SnGeO₄ [Cmmm], hole carriers
functional: HSE06 with spin–orbit coupling
Seebeck coefficient (1e+18 cm⁻³ doping, 600 K): 632 uV/K
Seebeck coefficient (1e+19 cm⁻³ doping, 600 K): 434 uV/K
Seebeck coefficient (1e+20 cm⁻³ doping, 600 K): 242 uV/K
Seebeck coefficient (1e+21 cm⁻³ doping, 600 K): 92 uV/K

TeSeO [P2₁/m], negative charge carriers (e⁻)
functional: HSE06 with spin–orbit coupling
Seebeck coefficient (1e+18 cm⁻³ doping, 600 K): -543 uV/K
Seebeck coefficient (1e+19 cm⁻³ doping, 600 K): -348 uV/K
Seebeck coefficient (1e+20 cm⁻³ doping, 600 K): -172 uV/K
Seebeck coefficient (1e+21 cm⁻³ doping, 600 K): -77 uV/K

BiScSe₃ (bismuth scandium selenide) [P2₁/m], negative charge carriers (e⁻)
functional: HSE06 with spin–orbit coupling
Seebeck coefficient (1e+18 cm⁻³ doping, 600 K): -525 uV/K
Seebeck coefficient (1e+19 cm⁻³ doping, 600 K): -330 uV/K
Seebeck coefficient (1e+20 cm⁻³ doping, 600 K): -153 uV/K
Seebeck coefficient (1e+21 cm⁻³ doping, 600 K): -36 uV/K

Mg₃CrN₄ (magnesium chromium nitride) [Pmn2₁], hole carriers
functional: r²SCAN with spin–orbit coupling
Seebeck coefficient (1e+18 cm⁻³ doping, 600 K): 771 uV/K
Seebeck coefficient (1e+19 cm⁻³ doping, 600 K): 573 uV/K
Seebeck coefficient (1e+20 cm⁻³ doping, 600 K): 376 uV/K
Seebeck coefficient (1e+21 cm⁻³ doping, 600 K): 192 uV/K

Rb₃AlO₃ (rubidium aluminum oxide) [C2/m], negative charge carriers (e⁻)
functional: HSE06 with spin–orbit coupling
Seebeck coefficient (1e+18 cm⁻³ doping, 600 K): -464 uV/K
Seebeck coefficient (1e+19 cm⁻³ doping, 600 K): -269 uV/K
Seebeck coefficient (1e+20 cm⁻³ doping, 600 K): -104 uV/K

Ca₂SnS₄ (calcium tin sulfide) [Pnma], hole carriers
functional: r²SCAN with spin–orbit coupling
Seebeck coefficient (1e+18 cm⁻³ doping, 600 K): 678 uV/K
Seebeck coefficient (1e+19 cm⁻³ doping, 600 K): 480 uV/K
Seebeck coefficient (1e+20 cm⁻³ doping, 600 K): 288 uV/K
Seebeck coefficient (1e+21 cm⁻³ doping, 600 K): 119 uV/K

weberite-type La₃TaO₇ [Cmcm], hole carriers
functional: r²SCAN with spin–orbit coupling
Seebeck coefficient (1e+18 cm⁻³ doping, 600 K): 724 uV/K
Seebeck coefficient (1e+19 cm⁻³ doping, 600 K): 525 uV/K
Seebeck coefficient (1e+20 cm⁻³ doping, 600 K): 328 uV/K
Seebeck coefficient (1e+21 cm⁻³ doping, 600 K): 139 uV/K

Ba₆Ge₂NF [P2₁/c], negative charge carriers (e⁻)
functional: r²SCAN with spin–orbit coupling
remark: The undoped crystal's own electrons and holes change the coefficient by 10 μV/K or more up to 10¹⁸ per cm³ at 600 K and up to 10¹⁹ at 900 K, and the second set's often at heavier doping and lower temperature too. Those values hang on the gap, and on giving electrons and holes the same relaxation time. r2SCAN usually makes a gap too narrow. HSE06 gives these bands a gap of 0.78 eV
Seebeck coefficient (1e+18 cm⁻³ doping, 600 K): -464 uV/K
Seebeck coefficient (1e+19 cm⁻³ doping, 600 K): -356 uV/K
Seebeck coefficient (1e+20 cm⁻³ doping, 600 K): -181 uV/K
Seebeck coefficient (1e+21 cm⁻³ doping, 600 K): -84 uV/K